Computed values

Calculations on cubic ordered AlSb0.25As0.75 (P-43m) (-0.75% biaxial strain parallel to (001)) with DFT (r2SCAN) yield a frequency of the lowest Γ-point optical mode (negative values denote imaginary frequencies) of 89.97 cm⁻¹. With DFT (PBE), we obtain for tetragonal AlIn2P3 (I-4m2) a frequency of the lowest Γ-point optical mode (negative values denote imaginary frequencies) of 63.31 cm⁻¹. Calculations on monoclinic RbCSeF3 (P21/c) with DFT (r2SCAN) yield a frequency of the lowest Γ-point optical mode (negative values denote imaginary frequencies) of 19.76 cm⁻¹. With DFT (r2SCAN), we obtain for rhombohedral ordered AlAs0.5Sb0.5 (R3m) a frequency of the lowest Γ-point optical mode (negative values denote imaginary frequencies) of 64.65 cm⁻¹.